Relaxed structures from a DFT study of these cases:
- HfCl4 adsorbed on a full inhibitor layer of benzoic acid (bound by PhCOOH + OH* → C7H5O2* + H2O; 3.4 per nm²) on amorphous SiO2 with 4.1 OH per nm²
- the reaction [C7H5O2]* + HfCl4 → Cl* + [C7H5O2]HfCl3 at a full inhibitor layer of benzoic acid (bound by PhCOOH + OH* → C7H5O2* + H2O; 3.4 per nm²) on amorphous SiO2 with 4.1 OH per nm²
- the reaction O-H* + HfCl4 → O-HfCl3* + HCl at a full inhibitor layer of benzoic acid (bound by PhCOOH + OH* → C7H5O2* + H2O; 3.4 per nm²) on amorphous SiO2 with 4.1 OH per nm²
- HfCl4 adsorbed on a full inhibitor layer of benzoic acid (bound by PhCOOH + OH* → C7H5O2* + H2O; 3.4 per nm²), less one molecule per cell, on amorphous SiO2 with 4.1 OH per nm²
- the reaction [C7H5O2]* + HfCl4 → Cl* + [C7H5O2]HfCl3 at a full inhibitor layer of benzoic acid (bound by PhCOOH + OH* → C7H5O2* + H2O; 3.4 per nm²), less one molecule per cell, on amorphous SiO2 with 4.1 OH per nm²
- the reaction O-H* + HfCl4 → O-HfCl3* + HCl at a full inhibitor layer of benzoic acid (bound by PhCOOH + OH* → C7H5O2* + H2O; 3.4 per nm²), less one molecule per cell, on amorphous SiO2 with 4.1 OH per nm²

They can include metastable forms and reference structures, such as a clean host or a free molecule. Learned potentials proposed many of the starting structures, and made any amorphous part.

A slab (C35Cl4H32HfO65Si29), relaxed in r2SCAN+rVV10 with the first 34 atoms held:
166
Lattice="12.0481 0 0 -0.1842 12.0409 0 0 0 30" pbc="T T F"
H 6.495 8.504 6
H 1.397 2.37 6.221
H 5.891 4.253 6.189
H 11.44 11.547 6.236
O 0.269 11.591 6.618
O 0.771 2.226 6.933
O 8.161 3.645 7.092
H 10.633 4.226 7.212
Si 6.606 3.958 7.436
Si 6.571 8.685 7.449
Si 0.771 0.764 7.654
O 7.192 10.182 7.744
H 2.94 4.14 7.884
Si 9.444 3.98 8.027
O 5.941 2.668 8.148
O 7.549 7.546 8.092
O 5.076 8.57 8.086
O 2.237 0.405 8.21
O 6.488 5.182 8.481
O 9.145 0.083 8.704
O 11.695 0.874 8.784
O 9.067 5.368 8.81
O 3.884 10.753 8.875
O 9.703 2.679 8.951
Si 7.654 6.183 8.968
Si 7.948 10.878 9.001
Si 3.326 0.06 9.346
Si 10.2 1.178 9.301
Si 4.285 9.267 9.312
O 8.806 9.659 9.647
O 2.968 8.441 9.835
O 6.863 11.426 10.101
O 5.329 9.28 10.562
O 2.308 11.819 10.685
Si 2.997 4.303 9.327
O 2.992 5.896 9.467
O 4.476 1.164 9.668
Si 5.36 2.524 9.677
O 4.364 3.746 9.985
O 1.772 3.602 10.129
O 7.339 6.453 10.529
Si 2.846 7.024 10.586
O 10.309 1.076 10.912
O 6.504 2.656 10.853
Si 9.248 9.48 11.189
O 1.406 6.795 11.303
O 10.742 10.038 11.356
O 11.734 3.227 11.588
O 4.149 7.024 11.566
Si 1.306 3.329 11.659
O 9.042 7.98 11.731
Si 7.134 11.451 11.713
O 9.037 3.158 11.785
Si 10.442 2.335 11.934
Si 4.972 8.394 11.909
Si 7.68 7.11 11.958
Si 2.035 0.34 12.123
O 7.842 0.869 12.131
Si 7.586 2.462 12.054
O 8.29 10.413 12.076
O 2.023 1.965 12.197
O 0.325 11.924 12.336
O 6.436 8.027 12.483
O 1.686 4.589 12.617
Si 11.456 10.65 12.663
Si 1.175 6.124 12.778
O 3.935 9.246 12.817
O 5.961 11.072 12.766
O 7.962 6.012 13.104
O 0.345 9.423 13.122
O 2.789 11.672 13.241
O 11.694 6.141 13.378
O 10.667 1.816 13.451
O 7.23 2.848 13.61
O 1.928 7.24 13.704
O 10.346 11.206 13.735
Si 3.368 10.301 13.9
Si 1.155 8.574 14.229
Si 5.972 11.217 14.399
Si 10.276 0.608 14.452
O 5.281 6.229 14.534
O 6.215 0.741 14.704
Si 8.192 6.233 14.695
Si 11.209 6.702 14.839
O 9.638 6.974 14.843
O 2.24 9.593 14.826
O 8.777 0.985 14.944
Si 7.378 1.821 14.865
O 4.566 10.647 14.906
O 7.262 10.406 15.086
O 0.004 8.038 15.232
H 10.383 3.684 15.406
C 5.758 6.948 15.379
O 7.091 7.262 15.384
O 8.19 4.863 15.523
O 1.53 4.964 15.458
H 3.155 6.888 15.644
H 9.719 9.626 15.594
O 11.363 0.584 15.68
H 1.666 0.026 15.864
O 11.545 5.679 16.084
O 4.817 2.331 16.427
O 7.113 2.481 16.393
C 0.75 5.194 16.351
C 7.232 10.531 16.446
C 3.612 7.368 16.498
C 4.998 7.523 16.506
Cl 10.314 3.196 16.597
C 9.598 9.656 16.67
C 1.499 11.97 16.941
C 11.271 0.438 17.032
C 5.818 2.134 17.028
O 6.284 11.083 16.969
H 3.562 11.369 17.033
H 11.621 9.097 17.098
C 8.377 10.033 17.222
H 3.001 4.264 17.397
Hf 8.067 4.436 17.464
C 10.66 9.355 17.515
O 10.222 0.52 17.622
H 1.785 7.691 17.577
C 2.864 7.792 17.584
C 5.629 8.073 17.62
H 6.706 8.135 17.641
C 2.66 11.584 17.594
C 0.52 0.172 17.674
C 1.029 5.021 17.786
Cl 8.85 6.553 18.076
H 8.01 0.95 18.247
C 2.29 4.55 18.164
Cl 5.885 4.868 18.165
C 5.973 1.646 18.398
H 11.186 5.791 18.456
C 8.217 10.049 18.612
C 3.498 8.322 18.702
C 4.88 8.46 18.72
H 3.945 2.193 18.816
C 0.106 5.416 18.755
C 7.15 1.087 18.889
C 10.499 9.383 18.893
H 7.255 10.335 19.013
C 2.662 11.462 18.978
C 0.537 0.079 19.069
C 4.858 1.787 19.231
Cl 9.075 3.437 19.394
C 9.268 9.715 19.445
C 2.621 4.499 19.509
H 11.339 9.139 19.534
H 3.569 11.15 19.479
H 11.67 0.278 19.612
H 2.909 8.619 19.562
H 5.379 8.855 19.598
C 1.518 11.749 19.718
H 3.61 4.178 19.809
C 0.438 5.341 20.099
C 7.214 0.698 20.219
C 1.698 4.89 20.475
H 9.13 9.715 20.52
H 8.137 0.277 20.6
C 4.94 1.422 20.561
H 11.76 5.637 20.846
H 1.533 11.669 20.799
C 6.123 0.878 21.058
H 4.08 1.552 21.208
H 1.968 4.849 21.524
H 6.192 0.597 22.102

A slab (C35Cl3H31HfO65Si29), relaxed in r2SCAN+rVV10 with the first 34 atoms held:
164
Lattice="12.0481 0 0 -0.1842 12.0409 0 0 0 30" pbc="T T F"
H 6.495 8.504 6
H 1.397 2.37 6.221
H 5.891 4.253 6.189
H 11.44 11.547 6.236
O 0.269 11.591 6.618
O 0.771 2.226 6.933
O 8.161 3.645 7.092
H 10.633 4.226 7.212
Si 6.606 3.958 7.436
Si 6.571 8.685 7.449
Si 0.771 0.764 7.654
O 7.192 10.182 7.744
H 2.94 4.14 7.884
Si 9.444 3.98 8.027
O 5.941 2.668 8.148
O 7.549 7.546 8.092
O 5.076 8.57 8.086
O 2.237 0.405 8.21
O 6.488 5.182 8.481
O 9.145 0.083 8.704
O 11.695 0.874 8.784
O 9.067 5.368 8.81
O 3.884 10.753 8.875
O 9.703 2.679 8.951
Si 7.654 6.183 8.968
Si 7.948 10.878 9.001
Si 3.326 0.06 9.346
Si 10.2 1.178 9.301
Si 4.285 9.267 9.312
O 8.806 9.659 9.647
O 2.968 8.441 9.835
O 6.863 11.426 10.101
O 5.329 9.28 10.562
O 2.308 11.819 10.685
Si 2.999 4.295 9.321
O 2.979 5.888 9.462
O 4.471 1.166 9.665
Si 5.353 2.526 9.669
O 4.371 3.756 9.981
O 1.788 3.554 10.103
O 7.319 6.449 10.522
Si 2.834 7.021 10.574
O 6.499 2.649 10.832
O 10.308 1.093 10.91
Si 9.227 9.484 11.204
O 1.382 6.8 11.27
O 11.722 3.27 11.514
O 10.71 10.031 11.462
Si 1.295 3.311 11.63
O 4.133 7.02 11.562
O 9.014 3.189 11.74
O 9.017 7.978 11.725
Si 7.122 11.471 11.716
Si 10.431 2.388 11.888
Si 4.966 8.384 11.906
Si 7.577 2.48 12.03
Si 7.671 7.093 11.951
Si 2.012 0.304 12.131
O 7.846 0.887 12.134
O 8.254 10.409 12.085
O 1.959 1.931 12.197
O 0.328 11.836 12.382
O 6.417 7.985 12.498
O 1.71 4.582 12.561
Si 1.167 6.105 12.735
O 3.953 9.233 12.839
Si 11.392 10.643 12.793
O 5.937 11.119 12.768
O 7.992 5.975 13.067
O 2.773 11.636 13.246
O 11.698 6.084 13.348
O 10.673 1.9 13.4
O 0.15 9.376 13.384
O 7.181 2.896 13.565
O 1.92 7.22 13.663
O 10.314 11.321 13.831
Si 3.354 10.272 13.919
Si 1.126 8.485 14.319
Si 5.943 11.268 14.4
Si 10.275 0.77 14.465
O 5.401 5.908 14.593
Si 8.257 6.171 14.648
O 6.209 0.791 14.714
Si 7.346 1.906 14.844
O 9.676 6.942 14.82
O 2.238 9.528 14.837
Si 11.223 6.526 14.851
O 4.547 10.676 14.916
O 8.78 1.15 14.968
O 7.237 10.464 15.092
O 1.433 4.712 15.421
C 5.805 6.739 15.37
O 7.119 7.138 15.368
O 0.107 7.768 15.366
O 8.327 4.788 15.474
H 9.672 9.661 15.547
O 11.38 0.906 15.672
H 3.198 6.502 15.65
H 1.683 0.265 15.852
O 11.41 5.358 16.001
C 0.634 4.933 16.299
O 7.044 2.593 16.355
C 3.622 7.109 16.44
C 4.993 7.37 16.426
C 7.222 10.593 16.45
O 4.769 2.319 16.521
C 9.58 9.695 16.625
C 1.683 0.126 16.925
C 11.268 0.612 16.993
H 11.613 9.137 17.006
O 6.288 11.153 16.988
H 3.552 11.534 17.021
C 5.814 2.171 17.056
C 8.374 10.08 17.206
H 2.788 3.829 17.4
Hf 8.073 4.487 17.379
C 10.663 9.402 17.444
O 10.2 0.54 17.548
H 1.774 7.425 17.481
C 2.841 7.607 17.47
C 5.576 8.096 17.462
H 6.646 8.237 17.472
C 2.646 11.739 17.579
C 0.511 0.35 17.652
C 0.937 4.867 17.739
H 8.152 1.149 18.122
C 2.148 4.295 18.141
Cl 8.819 6.587 18.095
H 11.245 5.969 18.346
C 6.083 1.686 18.412
Cl 5.974 4.839 18.378
Cl 9.77 3.315 18.451
C 3.425 8.329 18.504
C 4.793 8.57 18.502
C 8.248 10.101 18.599
C 0.12 5.51 18.669
C 7.336 1.241 18.823
C 10.536 9.436 18.825
C 0.508 0.202 19.041
H 4.046 2.042 18.958
H 7.299 10.398 19.025
C 2.628 11.566 18.958
C 5.016 1.721 19.311
H 2.807 8.696 19.316
H 5.254 9.119 19.315
H 11.393 9.199 19.446
C 9.318 9.766 19.406
C 2.525 4.368 19.473
H 3.524 11.225 19.46
H 11.633 0.38 19.578
C 1.477 11.842 19.693
H 3.474 3.956 19.79
C 0.507 5.58 19.998
C 7.531 0.885 20.151
C 1.709 5.01 20.4
H 8.511 0.548 20.466
H 9.207 9.77 20.485
C 5.217 1.364 20.632
H 11.918 6.083 20.716
H 1.478 11.723 20.771
C 6.481 0.958 21.057
H 4.39 1.406 21.332
H 2.02 5.074 21.436
H 6.641 0.694 22.096

A slab (C35Cl4H32HfO65Si29), relaxed in r2SCAN+rVV10 with the first 34 atoms held:
166
Lattice="12.0481 0 0 -0.1842 12.0409 0 0 0 30" pbc="T T F"
H 6.495 8.504 6
H 1.397 2.37 6.221
H 5.891 4.253 6.189
H 11.44 11.547 6.236
O 0.269 11.591 6.618
O 0.771 2.226 6.933
O 8.161 3.645 7.092
H 10.633 4.226 7.212
Si 6.606 3.958 7.436
Si 6.571 8.685 7.449
Si 0.771 0.764 7.654
O 7.192 10.182 7.744
H 2.94 4.14 7.884
Si 9.444 3.98 8.027
O 5.941 2.668 8.148
O 7.549 7.546 8.092
O 5.076 8.57 8.086
O 2.237 0.405 8.21
O 6.488 5.182 8.481
O 9.145 0.083 8.704
O 11.695 0.874 8.784
O 9.067 5.368 8.81
O 3.884 10.753 8.875
O 9.703 2.679 8.951
Si 7.654 6.183 8.968
Si 7.948 10.878 9.001
Si 3.326 0.06 9.346
Si 10.2 1.178 9.301
Si 4.285 9.267 9.312
O 8.806 9.659 9.647
O 2.968 8.441 9.835
O 6.863 11.426 10.101
O 5.329 9.28 10.562
O 2.308 11.819 10.685
Si 2.998 4.3 9.33
O 2.977 5.894 9.48
O 4.47 1.168 9.664
Si 5.356 2.526 9.668
O 4.372 3.756 9.98
O 1.791 3.582 10.143
O 7.302 6.464 10.516
Si 2.841 7.028 10.592
O 6.513 2.659 10.816
O 10.336 1.093 10.902
Si 9.243 9.48 11.198
O 1.409 6.802 11.33
O 10.739 9.99 11.441
O 11.737 3.279 11.565
O 4.138 7.036 11.582
O 9.04 3.188 11.723
Si 1.309 3.316 11.671
O 9.014 7.974 11.719
Si 7.138 11.466 11.718
Si 10.447 2.375 11.9
Si 7.652 7.12 11.939
Si 4.958 8.413 11.919
Si 7.604 2.47 12.001
Si 2.021 0.302 12.136
O 7.882 0.882 12.075
O 8.277 10.408 12.083
O 1.971 1.929 12.212
O 0.345 11.81 12.371
O 6.409 8.008 12.506
O 1.744 4.571 12.629
Si 1.218 6.102 12.792
O 3.943 9.261 12.844
Si 11.448 10.579 12.77
O 5.98 11.13 12.804
O 7.939 5.99 13.052
O 0.255 9.313 13.295
O 2.794 11.659 13.251
O 10.67 1.824 13.386
O 7.211 2.848 13.533
O 11.77 6.043 13.454
O 1.969 7.184 13.757
O 10.376 11.206 13.838
Si 3.36 10.301 13.941
Si 1.175 8.49 14.347
Si 10.292 0.668 14.429
Si 5.938 11.317 14.436
Si 8.406 6.053 14.587
O 6.155 0.851 14.721
Si 7.405 1.859 14.81
Cl 4.846 4.509 14.801
O 9.704 7.01 14.757
O 8.759 0.955 14.853
Si 11.253 6.585 14.903
O 2.251 9.561 14.866
O 4.554 10.689 14.931
O 8.676 4.577 15.069
O 7.175 10.499 15.211
O 0.102 7.857 15.392
O 11.366 0.864 15.641
Cl 6.927 7.109 15.637
O 0.419 3.655 15.725
H 9.328 9.245 15.796
H 1.699 1.345 15.862
H 9.05 4.213 15.906
O 11.315 5.539 16.154
O 7.283 2.532 16.306
C 0.055 4.484 16.511
C 1.877 0.601 16.629
H 4.014 0.776 16.561
C 7.094 10.662 16.567
C 11.448 0.257 16.849
Cl 3.461 7.249 16.772
Hf 4.991 5.478 16.934
C 9.183 9.285 16.867
C 3.168 0.293 17.034
O 6.218 11.356 17.04
O 9.317 3.085 17.078
C 0.608 12.012 17.247
C 8.226 2.569 17.271
H 10.936 8.146 17.331
C 8.092 9.971 17.393
O 10.285 12.037 17.506
C 10.078 8.667 17.73
O 6.906 4.944 17.773
H 5.751 1.78 18.045
C 0.391 4.505 17.954
C 3.196 11.376 18.021
H 0.305 2.374 18.124
H 0.59 6.643 18.056
Cl 3.844 3.893 18.174
C 0.82 11.08 18.265
H 4.211 11.109 18.288
C 7.824 1.991 18.558
C 0.525 3.299 18.639
C 0.685 5.709 18.595
O 5.799 6.606 18.64
C 2.115 10.751 18.636
C 6.798 5.822 18.708
H -0.041 10.611 18.727
C 6.496 1.655 18.818
C 7.922 10.065 18.777
H 9.181 4.589 18.851
C 9.894 8.738 19.105
H 7.082 10.631 19.16
H 9.83 2.059 19.314
H 2.287 9.996 19.395
C 8.801 1.812 19.543
C 8.821 9.452 19.63
C 8.948 5.166 19.737
C 7.756 5.885 19.807
H 10.59 8.236 19.769
C 1.164 5.695 19.898
C 0.956 3.293 19.956
C 6.139 1.174 20.068
H 5.103 0.932 20.271
H 1.44 6.626 20.379
H 1.057 2.352 20.484
C 1.3 4.49 20.579
H 8.686 9.525 20.702
C 8.444 1.305 20.78
H 10.759 4.65 20.752
C 9.833 5.207 20.803
C 7.454 6.655 20.932
C 7.112 0.997 21.046
H 6.526 7.213 20.953
H 9.201 1.152 21.539
H 1.678 4.482 21.595
C 9.528 5.963 21.93
H 6.832 0.613 22.021
C 8.34 6.687 21.996
H 10.221 5.987 22.763
H 8.11 7.275 22.876

A slab (C28ClH27O63Si29), relaxed in r2SCAN+rVV10 with the first 34 atoms held:
148
Lattice="12.0481 0 0 -0.1842 12.0409 0 0 0 30" pbc="T T F"
H 6.495 8.504 6
H 1.397 2.37 6.221
H 5.891 4.253 6.189
H 11.44 11.547 6.236
O 0.269 11.591 6.618
O 0.771 2.226 6.933
O 8.161 3.645 7.092
H 10.633 4.226 7.212
Si 6.606 3.958 7.436
Si 6.571 8.685 7.449
Si 0.771 0.764 7.654
O 7.192 10.182 7.744
H 2.94 4.14 7.884
Si 9.444 3.98 8.027
O 5.941 2.668 8.148
O 7.549 7.546 8.092
O 5.076 8.57 8.086
O 2.237 0.405 8.21
O 6.488 5.182 8.481
O 9.145 0.083 8.704
O 11.695 0.874 8.784
O 9.067 5.368 8.81
O 3.884 10.753 8.875
O 9.703 2.679 8.951
Si 7.654 6.183 8.968
Si 7.948 10.878 9.001
Si 3.326 0.06 9.346
Si 10.2 1.178 9.301
Si 4.285 9.267 9.312
O 8.806 9.659 9.647
O 2.968 8.441 9.835
O 6.863 11.426 10.101
O 5.329 9.28 10.562
O 2.308 11.819 10.685
Si 3.002 4.301 9.322
O 3.009 5.894 9.461
O 4.471 1.163 9.663
Si 5.349 2.523 9.656
O 4.366 3.747 9.986
O 1.785 3.576 10.11
O 7.315 6.464 10.52
Si 2.845 7.021 10.577
O 6.525 2.655 10.773
O 10.329 1.104 10.906
Si 9.219 9.484 11.208
O 1.405 6.773 11.281
O 11.733 3.292 11.541
O 10.703 10.021 11.477
Si 1.305 3.321 11.639
O 4.134 7.034 11.579
O 9.032 3.195 11.734
O 9.017 7.977 11.735
Si 7.123 11.483 11.72
Si 10.446 2.393 11.897
Si 4.974 8.397 11.918
Si 7.59 2.483 11.973
Si 7.676 7.09 11.958
Si 1.994 0.302 12.124
O 7.88 0.897 12.081
O 8.234 10.398 12.091
O 1.957 1.93 12.195
O 0.309 11.835 12.363
O 6.414 7.964 12.519
O 1.759 4.569 12.587
Si 1.224 6.1 12.762
Si 11.398 10.629 12.801
O 5.952 11.194 12.809
O 3.983 9.264 12.856
O 8.012 5.94 13.028
O 2.74 11.635 13.247
O 10.704 1.86 13.389
O 11.759 6.056 13.375
O 0.19 9.379 13.378
O 7.084 2.893 13.464
O 1.96 7.249 13.66
Si 3.346 10.29 13.931
O 10.331 11.284 13.861
Si 1.149 8.49 14.334
Si 10.246 0.746 14.445
Si 5.899 11.374 14.439
Si 8.547 5.753 14.537
O 9.161 4.274 14.681
O 6.124 0.901 14.763
O 8.714 1.085 14.836
Si 7.342 1.953 14.766
Si 11.311 6.487 14.884
O 9.738 6.824 14.866
O 2.262 9.524 14.868
O 4.508 10.755 14.929
O 7.13 10.555 15.214
O 1.619 5.02 15.407
O 0.127 7.781 15.383
H 9.326 3.963 15.607
O 11.269 0.933 15.713
H 9.31 9.351 15.728
Cl 7.035 6.149 15.839
H 1.621 0.676 15.908
O 11.543 5.32 16.044
O 7.172 2.763 16.182
C 0.748 4.837 16.23
C 7.031 10.656 16.575
C 9.192 9.376 16.804
C 1.613 0.238 16.899
H 3.542 11.877 16.929
C 11.158 0.516 17.003
H 3.018 3.802 17.037
O 9.133 3.322 17.11
O 6.125 11.287 17.078
C 8.023 2.834 17.225
H 11.043 8.379 17.214
C 8.071 9.982 17.366
C 0.953 4.12 17.501
C 2.607 11.818 17.472
C 0.408 0.13 17.597
O 10.097 0.453 17.572
C 10.155 8.823 17.638
H 5.55 1.815 17.741
C 2.239 3.648 17.773
H 10.982 4.307 18.208
C 11.976 3.945 18.431
C 7.504 2.298 18.49
C 6.206 1.8 18.601
C 2.58 11.239 18.735
C 7.915 10.025 18.755
C 0.21 11.618 18.88
C 2.498 3.004 18.971
C 9.991 8.854 19.018
H 3.496 2.648 19.186
H 7.044 10.522 19.162
H 3.497 10.843 19.158
C 1.384 11.149 19.444
H 11.309 11.541 19.397
H 9.386 2.601 19.455
C 8.374 2.24 19.582
C 0.195 3.29 19.625
C 8.868 9.454 19.578
H 10.75 8.415 19.656
C 5.782 1.258 19.805
H 4.779 0.857 19.889
C 1.475 2.821 19.895
H 11.453 3.148 20.353
H 1.368 10.698 20.429
H 8.742 9.482 20.654
C 7.947 1.694 20.778
H 1.677 2.309 20.829
C 6.648 1.204 20.891
H 8.624 1.638 21.622
H 6.314 0.771 21.827

A slab (C28Cl4H28HfO64Si29), relaxed in r2SCAN+rVV10 with the first 34 atoms held:
154
Lattice="12.0481 0 0 -0.1842 12.0409 0 0 0 27.5" pbc="T T F"
H 6.495 8.504 6
H 1.397 2.37 6.221
H 5.891 4.253 6.189
H 11.44 11.547 6.235
O 0.269 11.591 6.618
O 0.771 2.226 6.933
O 8.161 3.645 7.092
H 10.633 4.226 7.212
Si 6.606 3.958 7.436
Si 6.571 8.685 7.449
Si 0.771 0.764 7.654
O 7.192 10.182 7.743
H 2.94 4.14 7.884
Si 9.444 3.98 8.027
O 5.941 2.668 8.148
O 7.549 7.546 8.092
O 5.076 8.57 8.086
O 2.237 0.405 8.21
O 6.488 5.182 8.481
O 9.145 0.083 8.704
O 11.695 0.874 8.784
O 9.067 5.368 8.81
O 3.884 10.753 8.875
O 9.703 2.679 8.951
Si 7.654 6.183 8.968
Si 7.948 10.878 9
Si 3.326 0.06 9.347
Si 10.2 1.178 9.301
Si 4.285 9.267 9.312
O 8.806 9.659 9.647
O 2.968 8.441 9.835
O 6.863 11.426 10.101
O 5.329 9.28 10.562
O 2.308 11.819 10.685
Si 3.01 4.294 9.329
O 2.996 5.888 9.47
O 4.468 1.164 9.659
Si 5.357 2.516 9.661
O 4.383 3.75 9.986
O 1.805 3.561 10.131
O 7.304 6.471 10.512
Si 2.848 7.021 10.583
O 6.532 2.603 10.784
O 10.356 1.12 10.903
Si 9.191 9.488 11.219
O 1.417 6.779 11.309
O 10.655 10.059 11.527
O 11.741 3.306 11.561
O 4.144 7.031 11.574
Si 1.317 3.316 11.66
O 9.015 7.976 11.729
Si 7.096 11.503 11.706
O 9.022 3.193 11.76
Si 10.448 2.405 11.898
Si 7.674 7.083 11.949
Si 4.979 8.391 11.919
Si 7.595 2.441 11.992
Si 2.022 0.285 12.144
O 7.971 0.866 12.061
O 8.149 10.352 12.11
O 1.952 1.916 12.22
O 0.344 11.8 12.419
O 6.423 7.965 12.523
O 1.774 4.566 12.607
O 5.853 11.341 12.724
Si 1.243 6.099 12.789
Si 11.403 10.616 12.847
O 4.002 9.254 12.87
O 8.031 5.933 13.001
O 2.801 11.634 13.25
O 10.707 1.858 13.388
O 11.787 6.051 13.417
O 0.167 9.343 13.41
O 7.039 2.771 13.477
O 1.981 7.24 13.698
O 10.34 11.288 13.918
Si 3.393 10.288 13.959
H 7.822 10.074 14.185
Si 10.228 0.763 14.447
Si 1.165 8.486 14.37
Si 5.97 11.302 14.378
Si 8.544 5.79 14.519
O 9.092 4.281 14.67
O 5.576 5.328 14.651
Si 7.318 1.926 14.838
O 9.75 6.836 14.844
O 6.2 0.772 14.939
O 8.739 1.139 14.898
Si 11.317 6.503 14.917
O 2.264 9.553 14.869
O 7.233 10.427 14.861
O 4.591 10.699 14.945
H 1.448 1.64 15.266
C 6.043 6.108 15.443
O 0.16 7.77 15.43
H 9.391 3.972 15.546
O 1.539 4.871 15.52
H 3.891 1.664 15.599
O 7.391 6.272 15.587
O 11.261 1.025 15.712
H 3.45 5.996 15.753
C 1.887 1.106 16.099
O 11.469 5.321 16.075
O 6.992 2.865 16.153
C 3.256 1.13 16.294
C 0.636 4.774 16.325
C 3.885 6.736 16.41
C 5.263 6.956 16.364
C 11.68 0.333 16.747
C 1.067 0.394 16.986
O 8.99 3.218 17.101
C 7.778 3.349 17.128
C 5.854 7.91 17.194
H 6.923 8.078 17.151
C 3.103 7.445 17.306
C 3.814 0.458 17.376
H 5.091 3.68 17.447
H 2.855 3.867 17.403
H 2.034 7.269 17.356
O 10.699 11.723 17.437
H 4.889 0.464 17.517
C 0.742 4.084 17.619
Cl 9.934 8.833 17.551
Cl 7.775 0.067 18.022
C 2.004 3.66 18.038
H 10.699 4.156 18.072
C 3.694 8.388 18.143
C 5.062 8.63 18.078
C 1.445 11.767 18.08
C 7.066 4.096 18.174
C 5.673 4.195 18.202
C 2.816 11.811 18.273
C 11.671 3.836 18.412
H 5.521 9.366 18.727
H 3.078 8.934 18.848
Hf 9.33 10.731 18.787
H 0.803 11.232 18.767
H 8.91 4.71 19.081
C 7.832 4.784 19.121
H 3.259 11.308 19.122
C 2.141 2.986 19.241
C 5.06 4.978 19.168
H 3.983 5.08 19.179
H 3.12 2.658 19.568
C 11.808 3.136 19.601
C 1.018 2.713 20.016
C 7.215 5.569 20.078
C 5.827 5.666 20.1
H 10.935 2.913 20.201
Cl 7.979 9.502 20.277
Cl 10.687 11.622 20.49
H 7.811 6.121 20.794
H 5.342 6.294 20.838
H 1.122 2.162 20.943

A slab (C28Cl4H28HfO64Si29), relaxed in r2SCAN+rVV10 with the first 34 atoms held:
154
Lattice="12.0481 0 0 -0.1842 12.0409 0 0 0 27.5" pbc="T T F"
H 6.495 8.504 6
H 1.397 2.37 6.221
H 5.891 4.253 6.189
H 11.44 11.547 6.235
O 0.269 11.591 6.618
O 0.771 2.226 6.933
O 8.161 3.645 7.092
H 10.633 4.226 7.212
Si 6.606 3.958 7.436
Si 6.571 8.685 7.449
Si 0.771 0.764 7.654
O 7.192 10.182 7.743
H 2.94 4.14 7.884
Si 9.444 3.98 8.027
O 5.941 2.668 8.148
O 7.549 7.546 8.092
O 5.076 8.57 8.086
O 2.237 0.405 8.21
O 6.488 5.182 8.481
O 9.145 0.083 8.704
O 11.695 0.874 8.784
O 9.067 5.368 8.81
O 3.884 10.753 8.875
O 9.703 2.679 8.951
Si 7.654 6.183 8.968
Si 7.948 10.878 9
Si 3.326 0.06 9.347
Si 10.2 1.178 9.301
Si 4.285 9.267 9.312
O 8.806 9.659 9.647
O 2.968 8.441 9.835
O 6.863 11.426 10.101
O 5.329 9.28 10.562
O 2.308 11.819 10.685
Si 3.01 4.296 9.33
O 2.989 5.89 9.477
O 4.467 1.166 9.659
Si 5.356 2.517 9.661
O 4.385 3.754 9.984
O 1.808 3.562 10.135
O 7.307 6.466 10.515
Si 2.844 7.025 10.589
O 6.533 2.607 10.782
O 10.355 1.117 10.902
Si 9.192 9.483 11.219
O 1.416 6.788 11.323
O 10.661 10.044 11.519
O 11.74 3.309 11.552
O 4.141 7.035 11.578
Si 1.315 3.319 11.662
O 9.011 7.973 11.733
Si 7.099 11.503 11.705
O 9.027 3.195 11.753
Si 10.451 2.406 11.892
Si 4.976 8.396 11.921
Si 7.6 2.444 11.986
Si 7.67 7.079 11.955
Si 2.019 0.288 12.141
O 7.971 0.868 12.056
O 8.156 10.355 12.109
O 1.949 1.918 12.221
O 0.34 11.801 12.402
O 6.419 7.966 12.524
O 1.762 4.568 12.615
O 5.855 11.338 12.721
Si 1.236 6.102 12.8
Si 11.412 10.607 12.832
O 4.001 9.26 12.873
O 8.013 5.934 13.02
O 2.792 11.637 13.254
O 10.714 1.856 13.379
O 11.781 6.061 13.432
O 0.191 9.343 13.393
O 7.056 2.778 13.474
O 1.982 7.23 13.72
O 10.348 11.276 13.904
Si 3.391 10.295 13.962
H 7.829 10.088 14.185
Si 10.245 0.752 14.432
Si 1.17 8.488 14.374
Si 5.97 11.304 14.375
Si 8.532 5.806 14.539
O 9.087 4.302 14.709
O 5.573 5.279 14.749
Si 7.341 1.918 14.823
O 9.734 6.865 14.843
O 6.209 0.777 14.924
O 8.751 1.113 14.878
Si 11.302 6.528 14.926
O 2.27 9.554 14.878
O 7.22 10.41 14.858
O 4.586 10.714 14.947
H 1.489 1.599 15.3
O 0.148 7.795 15.433
C 6.039 6.095 15.505
H 9.392 3.992 15.582
O 1.501 4.843 15.575
O 7.382 6.301 15.607
O 11.293 1.01 15.683
H 3.92 1.621 15.713
H 3.443 5.949 15.869
O 7.065 2.847 16.148
O 11.441 5.367 16.103
C 1.897 1.09 16.163
C 3.258 1.112 16.402
C 0.598 4.816 16.385
C 5.258 6.942 16.428
C 3.884 6.703 16.507
C 11.663 0.361 16.763
C 1.042 0.415 17.048
O 9.068 3.106 17.128
C 7.854 3.187 17.181
C 5.851 7.918 17.232
H 6.915 8.104 17.159
H 5.276 4.033 17.273
H 2.764 3.759 17.431
C 3.112 7.415 17.411
O 10.646 11.795 17.448
C 3.777 0.47 17.522
H 2.046 7.225 17.485
H 4.847 0.475 17.697
C 0.696 4.219 17.726
Cl 10.032 8.891 17.761
Cl 7.69 0.009 17.955
C 1.932 3.701 18.122
C 5.069 8.637 18.125
C 5.795 4.155 18.215
C 3.707 8.375 18.224
C 1.381 11.818 18.178
C 7.119 3.726 18.333
H 10.705 4.586 18.29
C 2.745 11.856 18.412
C 11.657 4.18 18.601
H 5.531 9.391 18.752
H 3.1 8.923 18.935
Hf 9.3 10.837 18.851
H 0.714 11.309 18.862
H 4.174 5.165 19.185
C 5.181 4.783 19.289
H 3.159 11.37 19.287
C 2.075 3.129 19.374
C 7.805 3.886 19.539
H 8.825 3.531 19.608
H 3.033 2.726 19.677
C 11.807 3.603 19.853
C 0.985 3.072 20.238
Cl 7.975 9.664 20.399
H 10.968 3.564 20.537
C 5.865 4.939 20.488
Cl 10.553 11.966 20.491
C 7.171 4.475 20.62
H 1.091 2.616 21.214
H 5.381 5.432 21.322
H 7.697 4.591 21.559
